DFT results

According to PBEsol, the band of the Si-O stretch of OH bonded to Si (mixed with the motion of the slab's own bonds; the lower in wavenumber of 2 such; 4 modes per cell) at the reacting site before the step O-H* + SiMe3(NEt2) → O-SiMe2(NEt2)* + CH4 on a-SiO2 terminated by OH at an areal density of 4.1 nm⁻² (1.5 nm² cell) (remark: one small patch, and a learned potential made the glass) has a mean length of the stretching bonds of 1.632 Å. According to r2SCAN+rVV10, the band of the symmetric N-H stretch of NH2 bonded to Si (one mode per cell) at the reacting site after the step N-HfCl(NH2)2* + NH3 → N-Hf(NH2)3* + HCl (earlier: HfCl4 binds at N-H and loses Cl as HCl, then NH3 replaces the grafted group's Cl with NH2, releasing HCl (twice)) on β-Si3N4(0001) with 6.0 NH2 and 6.0 NH per nm² (1.5 nm² cell) (remark: the product may have lower forms) has a mean length of the stretching bonds of 1.014 Å and a Cartesian force constant between the bond's two atoms (along the bond) of 41.0 eV/Å². At the rev-vdW-DF2 level, the band of the C-C stretch of CH bonded to two C, Pt and Ru (mixed with the bend of CH bonded to two C, Pt and Ru; C-C stretch of C bonded to three C and Pt; the higher in wavenumber of 2 such; one mode per cell) at the reacting site after the step Pt(MeCp)Me3 → C9H15Pt* + H* (Pt(MeCp)Me3 dissociates at a C-H bond of the ring's methyl) on clean Ru(0001) (1.0 nm² cell) (remark: the product may have lower forms) shows a mean length of the stretching bonds of 1.479 Å. At the r2SCAN+rVV10 level, the band of the Hf-N stretch of N bonded to two C and Hf (mixed with the motion of the slab's own bonds; the lower in wavenumber of 2 such; one mode per cell) at the reacting site after the step N-H* + Hf(NEtMe)4 → N-Hf(NEtMe)3* + HNEtMe on Si(100)-(2×1) with 0.5 ML NH2 and 0.5 ML H (one of each on every dimer, NH2 all on one side of the row) (1.2 nm² cell) (remark: the product may have lower forms) shows a mean length of the stretching bonds of 2.069 Å and a Cartesian force constant between the bond's two atoms (along the bond) of 14.5 eV/Å². According to rev-vdW-DF2, the band of the O-H stretch of weakly hydrogen-bonded OH bonded to two Hf (the higher in wavenumber of 2 such; 2 modes per cell) at the reacting site after the step O-H* + HfCl4 → O-HfCl3* + HCl on a-HfO2 terminated by OH at an areal density of 6.7 nm⁻² (1.2 nm² cell) (remark: one small patch, and a learned potential made the glass; the product may have lower forms) has a mean length of the stretching bonds of 0.975 Å. At the PBEsol level, the band of the O-H stretch of hydrogen-bonded OH bonded to two Al (the lower in wavenumber of 2 such; one mode per cell) at the reacting site after the step O-H* + O-HfCl3* → (O)2HfCl2* + HCl (earlier: HfCl4 binds at O-H and loses Cl as HCl) on OH-terminated α-Al2O3(0001) with 15.3 bridging OH nm⁻² (1.4 nm² cell) (remark: the product may have lower forms) shows a mean length of the stretching bonds of 0.986 Å. At the PBEsol level, the band of the In-O stretch of OH bonded to Hf and In (one mode per cell) at the reacting site after the step O-HfCl3* + H2O → O-HfCl2(OH)* + HCl (earlier: HfCl4 binds at O-H and loses Cl as HCl) on a-InGaZnO4 terminated by OH at an areal density of 6.9 nm⁻² (1.2 nm² cell) (remark: one small patch, and a learned potential made the glass; other bonds also changed, which the equation doesn't show; the product may have lower forms) shows a mean length of the stretching bonds of 2.110 Å. According to r2SCAN+rVV10, the band of the Hf-N stretch of NH bonded to Al and Hf (one mode per cell) at the reacting site after the step N-H* + N-Hf(NH2)3* → (N)2Hf(NH2)2* + NH3 (earlier: HfCl4 binds at N-H and loses Cl as HCl, then NH3 replaces the grafted group's Cl with NH2, releasing HCl (three times)) on (10-10) surface of AlN with one NH2 group bonded to each outermost aluminum and one hydrogen atom to each outermost nitrogen (0.9 nm² cell) (remark: the product may have lower forms) has a mean length of the stretching bonds of 2.049 Å and a Cartesian force constant between the bond's two atoms (along the bond) of 13.4 eV/Å². At the rev-vdW-DF2 level, the band of the Ir-C stretch of CH3 bonded to Ir (one mode per cell) at the reacting site after the step GaMe3 → GaMe2* + Me* on clean Ir(111) (1.0 nm² cell) (remark: the product may have lower forms) shows a mean length of the stretching bonds of 2.129 Å.